First-principles data

## Cd2PCl(11-20) surface in R3m, 6.5 Å film
r²SCAN results
specific surface energy: 0.29 J m-2

## α-cristobalite silica(100) surface in P41212, 5.0 Å film
PW91 results
remark: doubtful: it includes the strain energy of another functional's geometry
specific surface energy: 0.71 J m-2
experiment: SiO2 (amorphous): mean surface energy = 0.259 J/m² (296 K, surface enthalpy, dried precipitated silica gel, heat of solution calorimetry)

## ordered WGe0.5Si1.5(010) surface in Amm2, 9.1 Å film
GGA-PBEsol results
specific surface energy: 2.35 J m-2

## ordered In0.5Ga0.5P0.5As0.5(11-20) surface in P3m1, 6.1 Å film
GGA-PBEsol results
specific surface energy: 0.63 J m-2

## molybdenum(311) surface, 3.8 Å film
PET-OMat-S (machine-learned potential) results
specific surface energy: 2.89 J m-2
experiment: Mo (Im-3m): mean surface energy = 1.96 J/m² (solid-vapor, at the melting point)

## monoclinic cobalt diantimonide(001) surface, 11.5 Å film
DFT-LDA results
remark: doubtful
specific surface energy: 1.15 J m-2

## ordered W0.5Mo0.5N(11-20) surface in P3m1, 7.2 Å film
GGA-PBE results
remark: doubtful: it includes the strain energy of another functional's geometry
specific surface energy: 1.26 J m-2

## titanium nitride(110) surface, 7.4 Å film
GGA-PBEsol results
specific surface energy: 3.03 J m-2

## HfZr2N3 in I4/mmm, (110) surface, 6.9 Å film
DFT-LDA results
remark: doubtful: it includes the strain energy of another functional's geometry
specific surface energy: 1.94 J m-2

## Ni in Fm-3m, (111) surface, 10.2 Å film
GGA-PBE results
specific surface energy: 1.90 J m-2
experiment: Ni (Fm-3m): mean surface energy = 2.385 J/m² (high temperature, printed temperature unit doubtful)

## KYC4 in C2/m, (010) surface, 3.9 Å film
DFT-LDA results
remark: doubtful: it includes the strain energy of another functional's geometry
specific surface energy: 0.59 J m-2

## ZnCd2S2Se(010) surface in Imm2, 6.2 Å film
PET-OMat-S (machine-learned potential) results
specific surface energy: 0.37 J m-2

## Al9Pt2(001) surface in P21/c, 8.8 Å film
GGA-PBEsol results
specific surface energy: 1.43 J m-2

## Al4CuAu(100) surface in I422, 12.3 Å film
GGA-PBE results
remark: doubtful: it includes the strain energy of another functional's geometry
specific surface energy: 1.15 J m-2

## PbAu2Ca2(100) surface in P4/mbm, 11.7 Å film
DFT-LDA results
specific surface energy: 0.98 J m-2

## CuNi2(100) surface in I4/mmm, 3.7 Å film
EAM (force field) results
specific surface energy: 3.08 J m-2